According to DFT (r2SCAN), a Ga atom (neighbours O at 1.82, 1.88 and 1.89 Å; H at 1.63 Å; nearest metal Zn at 3.16 Å; 1.63 Å from the defect) at an O vacancy holding one H (charge +1; as H on metal; the missing O was bonded to 2 Ga and 1 Zn; nearest metals Ga at 1.7 Å, Zn at 1.8 Å, Ga at 2.8 Å, Zn at 3.4 Å and Ga at 3.7 Å) in a-InGaZnO4 at a low density of 5.24 g/cm³ (remark: such values missed their lab check; a learned potential made the glass; the structure isn't a minimum in HSE06; includes a lasting rearrangement of the glass) has a NQCC C_Q for Ga-71 of 9.6 MHz and a η (EFG) of 0.78.

At the LAK on r²SCAN geometries level, a Ga atom (bonded to 4 O; 3.54 Å from the defect) at interstitial H (charge -1; as H on metal; nearest metals Ga at 1.5 Å, Ga at 3.0 Å, In at 3.0 Å, Ga at 3.1 Å and Ga at 3.2 Å) in amorphous oxide of In and Ga in the atomic ratio 3:1 (remark: such values missed their lab check; a learned potential made the glass; usually not the lowest form at this charge) shows a NQCC C_Q for Ga-71 of 15.2 MHz.

At the DFT (r2SCAN) level, a Ga atom (bonded to 4 O at 1.83 to 1.87 Å) in amorphous In-Ga-Zn-O (In:Ga:Zn = 2:1:1) (sample 5, generated by quenching, no defect introduced) (remark: such values missed their lab check; a learned potential made the glass) shows a NQCC C_Q for Ga-71 of 12.2 MHz and a η (EFG) of 0.53.

At the DFT (r2SCAN) level, a Ga atom (bonded to 4 O; 2.85 Å from the defect) at interstitial H (charge +1; as a hydroxyl; nearest metals Ga at 2.3 Å, Zn at 2.6 Å, Ga at 2.9 Å, In at 3.1 Å and Ga at 3.2 Å) in amorphous In-Ga-Zn-O (In:Ga:Zn = 2:2:1) (remark: such values missed their lab check; a learned potential made the glass; includes a lasting rearrangement of the glass) shows a NQCC C_Q for Ga-71 of -18.8 MHz and a η (EFG) of 0.64.

According to r²SCAN with semicore states, a Ga atom (bonded to 5 O at 1.84 to 2.20 Å) in amorphous In-Ga oxide (In:Ga = 1:1) (defect-free, quenched sample 3) (remark: such values missed their lab check; a learned potential made the glass) has a NQCC C_Q for Ga-71 of -19.4 MHz.

According to LAK on r²SCAN geometries, a Ga atom (bonded to 4 O and 1 H; to 4 O without the defect; 1.55 Å from the defect) at an O vacancy holding two H (charge +2; as one H on metal and a hydroxyl; the missing O was bonded to 1 In and 2 Ga; nearest metals Ga at 1.6 Å, Ga at 2.0 Å, In at 2.6 Å, Ga at 3.2 Å and Ga at 3.3 Å) in amorphous In-Ga-Zn-O (In:Ga:Zn = 1:4:1) (remark: such values missed their lab check; a learned potential made the glass) has a NQCC C_Q for Ga-71 of 16.1 MHz.

According to DFT (r2SCAN), a Ga atom (bonded to 4 O; 3.01 Å from the defect) at interstitial H (charge +1; as a hydroxyl; nearest metals In at 2.6 Å, In at 2.7 Å, In at 2.8 Å, Ga at 3.0 Å and In at 3.2 Å) in amorphous In-Ga-Zn oxide (In:Ga:Zn = 10:1:1) (remark: such values missed their lab check; a learned potential made the glass) has a NQCC C_Q for Ga-71 of 15.9 MHz and a η (EFG) of 0.81.

According to HSE06 on r²SCAN geometries, a Ga atom (bonded to 5 O; to 4 O without the defect; 2.72 Å from the defect) at interstitial H (charge -1; as a hydroxyl; nearest metals Ga at 2.4 Å, Ga at 2.6 Å, Ga at 2.7 Å, Ga at 2.8 Å and Ga at 2.9 Å) in amorphous Ga2O3 (a-Ga2O3) (remark: such values missed their lab check; a learned potential made the glass; metals trap two of the electrons, and in HSE06 such forms are almost never as stable as charge +1; includes a lasting rearrangement of the glass) has a NQCC C_Q for Ga-71 of -15.3 MHz.

According to DFT (r2SCAN), a Ga atom (bonded to 4 O; to 5 O without the defect; 2.30 Å from the defect) at interstitial H (charge +1; as a hydroxyl; nearest metals Ga at 2.3 Å, Ga at 2.4 Å, Ga at 2.5 Å, Ga at 2.5 Å and Ga at 3.1 Å) in amorphous oxide of Ga and Zn in the atomic ratio 5:1 (remark: such values missed their lab check; a learned potential made the glass) has a NQCC C_Q for Ga-71 of -20.2 MHz and a η (EFG) of 0.77.

At the HSE06 on r²SCAN geometries level, a Ga atom (bonded to 4 O at 1.83 to 1.93 Å) in amorphous In-Ga-Zn-O (In:Ga:Zn = 2:3:1) (sample 1, generated by quenching, no defect introduced) (remark: such values missed their lab check; a learned potential made the glass) shows a NQCC C_Q for Ga-71 of 19.9 MHz.

At the HSE06 on r²SCAN geometries level, a Ga atom (bonded to 4 O; 2.35 Å from the defect) at an O vacancy holding one H (charge +1; as H on metal; the missing O was bonded to 3 Ga; nearest metals Ga at 2.0 Å, Ga at 2.2 Å, Ga at 2.7 Å, Ga at 3.0 Å and Ga at 3.3 Å) in amorphous oxide of In and Ga in the atomic ratio 1:5 (remark: such values missed their lab check; a learned potential made the glass; includes a lasting rearrangement of the glass) shows a NQCC C_Q for Ga-71 of 20.5 MHz.

According to LAK on r²SCAN geometries, a Ga atom (bonded to 5 O; 3.86 Å from the defect) at an O vacancy (charge +2; the missing O was bonded to 1 In, 1 Ga and 1 Zn; nearest metals Zn at 2.4 Å, In at 2.5 Å, Ga at 2.8 Å, Zn at 3.1 Å and Zn at 3.3 Å) in amorphous In-Ga-Zn-O (In:Ga:Zn = 1:3:2) (remark: such values missed their lab check; a learned potential made the glass) has a NQCC C_Q for Ga-71 of 30.3 MHz.

According to HSE06 on r²SCAN geometries, a Ga atom (bonded to 4 O; 3.57 Å from the defect) at an O vacancy (charge +2; the missing O was bonded to 1 In, 2 Ga and 1 Zn; nearest metals Ga at 2.4 Å, Zn at 2.5 Å, In at 2.5 Å, Ga at 2.8 Å and Ga at 3.6 Å) in amorphous In-Ga-Zn oxide (In:Ga:Zn = 1:2:1) (remark: such values missed their lab check; a learned potential made the glass) has a NQCC C_Q for Ga-71 of 11.5 MHz.

According to LAK on r²SCAN geometries, a Ga atom (bonded to 4 O; 3.08 Å from the defect) at an O vacancy (charge 0; the missing O was bonded to 1 Ga and 2 Zn; nearest metals Ga at 1.5 Å, Zn at 1.6 Å, Zn at 2.0 Å, Ga at 3.1 Å and Zn at 3.6 Å) in amorphous oxide of Ga and Zn in the atomic ratio 1:2 (remark: such values missed their lab check; a learned potential made the glass) has a NQCC C_Q for Ga-71 of 10.8 MHz.

At the HSE06 on r²SCAN geometries level, a Ga atom (bonded to 4 O at 1.85 to 1.92 Å) (the higher in coupling of 2 such) in amorphous In-Ga-Zn-O (In:Ga:Zn = 4:2:3) (sample 2, generated by quenching, no defect introduced) (remark: such values missed their lab check; a learned potential made the glass) shows a NQCC C_Q for Ga-71 of 16.3 MHz.

At the LAK on r²SCAN geometries level, a Ga atom (bonded to 4 O; 3.66 Å from the defect) at an O vacancy holding one H (charge +1; as H on metal; the missing O was bonded to 2 In and 2 Zn; nearest metals Zn at 1.8 Å, In at 2.1 Å, In at 2.5 Å, Zn at 2.6 Å and In at 3.1 Å) in amorphous In-Ga-Zn-O (In:Ga:Zn = 3:1:2) (remark: such values missed their lab check; a learned potential made the glass) shows a NQCC C_Q for Ga-71 of -12.4 MHz.